Calculated properties

According to DFT-LDA, layered hexagonal AlN co-doped with 25 cat% Mg and 25 cat% Zr, held flat (0 GPa, Al24Mg12Zr12N48 quasirandom supercell, single configuration) (remark: not checked against measurements) has a total energy relative to the wurtzite structure of 8.2 meV per formula unit. According to r2SCAN meta-GGA, N on O's site in amorphous In-Ga-Zn oxide (In:Ga:Zn = 2:1:1) (charge 0, with N bonded to In at 2.13 Å, In at 2.13 Å, In at 2.18 Å) (remark: a learned potential made the glass) has an AIM charge q(N) of that atom of -1.10 e. According to DFT (PBEsol), ScIr3B4 (P63/m) (r2SCAN structure) has a Fermi velocity averaged over the Fermi surface of 4.22 ×10⁵ m/s. At the RPBE//rev-vdW-DF2 level, NO adlayer on Si-terminated CoSi2(111) (supercell area of 1.12 nm²) (remark: not checked against measurements) shows an average chemisorption or physisorption energy per adsorbate at 0.9 per nm², negative if bound of -1.03 eV. At the r2SCAN meta-GGA level, an O atom (bonded to 1 In, 1 Ga and 1 Zn; to 1 In and 2 Ga without the defect; 2.10 Å from the defect) at an O vacancy holding one H (charge +1; as H on metal; the missing O was bonded to 1 Ga and 2 Zn; nearest metals Ga at 1.6 Å, Zn at 2.0 Å, Zn at 2.1 Å, Zn at 3.4 Å and Ga at 3.6 Å) in a-InGaZnO4 at a low density of 5.24 g/cm³ (remark: not checked against measurements; a learned potential made the glass; without the cell's charged background, about 0.2 eV higher per unit of positive charge; with the core hole its sign may differ) shows an O 1s BE shift (initial state only) vs. mean O BE of the defect-free film of -0.35 eV and an initial-state contribution to the O 1s binding energy shift, referenced to the same atom with no defect present of 0.23 eV. At the transition-state theory on r²SCAN+rVV10 level, the reaction O-H* + MoCl5 → O-MoCl4* + HCl at a full inhibitor layer of aniline (bound by aniline + OH* → C6H6N* + H2O; 2.7 per nm²) on amorphous MoO3 surface bearing 4.1 OH groups per square nanometer, a model of the native oxide on Mo metal (lateral cell area 1.46 nm², under 10 Pa of gas) (remark: not checked against measurements; a higher saddle may lie on the way; a structure isn't fully relaxed; from a constrained structure, not a true saddle; one patch of a glass that a learned potential made; with estimated vibrations) shows a base-10 logarithm of the per-site net rate in s⁻¹ at 250 °C, assuming no competing reactions of 3.8, a base-10 logarithm of the per-site net rate in s⁻¹ at 400 °C, assuming no competing reactions of 3.0 and a base-10 logarithm of the per-site net rate in s⁻¹ at 550 °C, assuming no competing reactions of 2.4. According to r²SCAN-D4//ωB97X-D3(BJ), the fragmentation of gaseous Si(SiH3)2 into Si(SiH3) and SiH3⁻ upon electron capture (remark: not checked against measurements) has a thermochemical threshold at 0 K of 1.27 eV. According to PBEsol on rescaled r²SCAN geometries, Cl in an interstitial position (Cl(i)) in cubic NZr (Fm-3m, No. 225) (most stable site, Cl takes a site of N and pushes that atom out, Cl next to 4 N and 6 Zr, host N displaced off the lattice sites, Cl taken from HCl with release of H2) (remark: not checked against measurements; the small cell strains the interstitial, raising its energy) has an E_sol (no ZPE) of 7.49 eV and a ΔE_sol (with r2SCAN ZPE correction) of 7.51 eV. At the r²SCAN+rVV10 level, wurtzite Al0.67Sc0.33N with Gd on 8.33% of the cation sites (stress-free, one quasi-random Al28Sc16Gd4N48 cell) shows an ECN(N) of 3.7 and an average bond length lav of N of 1.971 Å. According to r2SCAN meta-GGA, regular Si-Si bonding site near the interface of Si(001) with SiO2 (0.2 Å into the amorphous SiO2 from interface 2, total charge 0, reaction: Si-Si + HCl → Si-Cl + H-Si) (remark: one path at one site in one model; an end point may not be fully relaxed; more than one step, with one saddle converged; the path dips below its end; not checked against measurements) has a reverse energy barrier of 0.86 eV. According to r²SCAN+SOC, hexagonal BiCaCu (P63/mmc, No. 194) (structure optimized with r2SCAN) (remark: without dispersion, so weakly bound layers or chains may lie too far apart; its Fermi surface is small, so slight doping could change this greatly; it has a gap, or nearly one, in some functional, so may be no metal) has a Sharvin conductance per unit area through the (0001) plane of 0.0150 ×10¹⁵ S/m², a Sharvin conductance per unit area through the (10-10) plane of 0.0368 ×10¹⁵ S/m², a Sharvin conductance per unit area through the (11-20) plane of 0.0374 ×10¹⁵ S/m² and a Sharvin conductance per unit area through the (10-11) plane of 0.0338 ×10¹⁵ S/m². According to rev-vdW-DF2, SiCl2N(CH3)2* → N(CH3)2* + SiCl2* on Si-terminated tetragonal WSi2(112) (remark: this method missed its lab check) has a reaction barrier measured from the adsorbed reactant of 0.30 eV. According to r²SCAN+rVV10//rev-vdW-DF2, a layer of Ti adatoms on the Si-terminated C49-TiSi2(021) surface (a < c < b setting) (supercell area of 1.36 nm²) (remark: not checked against measurements; the surface itself rearranges; lies above a mixture of thinner and denser layers in rev-vdW-DF2; may include the slab's own magnetism) has an average formation energy per adsorbate with respect to solid Ti, 7.4 adsorbates/nm² of -0.21 eV. According to HSE06 on r²SCAN geometries, the coherent (111) twin boundary in cubic SZn (F-43m, No. 216) (twinned by rotation, not reflection, normal strain −3%, stress held constant and its work counted, boundary recurring every 36 Å) (remark: not checked against measurements; a shift away from the gap comes only from the repetition) has a calculated narrowing of the energy gap Eg of -0.015 eV, a valence band maximum relative to that of the perfect crystal of -0.006 eV and a conduction-band-edge shift with respect to the defect-free crystal, ΔE_CBM of 0.010 eV. At the scalar-relativistic r²SCAN level, a pair of neutral P and Sb atoms in vacuum (pair potential normalized to the Coulomb repulsion of the bare nuclei, lowest electronic state obtained) (remark: not checked against measurements) shows an interatomic screening function at 1.3 Å separation of 0.00436, an interatomic screening function at 1.4 Å separation of 0.00300, an interatomic screening function at 1.5 Å separation of 0.00192, an interatomic screening function at 1.6 Å separation of 0.00109, an interatomic screening function at 1.8 Å separation of 8e-06 and an interatomic screening function at 2 Å separation of -0.000517. According to optB88-vdW//rev-vdW-DF2, the reaction TaH3Cp2* → TaH3(Cp)* + (Cp)* on Si-terminated TaSi2(10-12) (remark: the same calculation in rev-vdW-DF2 missed its lab check; it probably has a faster way to split; DFT didn't follow the whole path) has a reaction barrier measured from the adsorbed reactant of 0.89 eV and an apparent activation energy relative to the gas-phase reactant of -0.53 eV.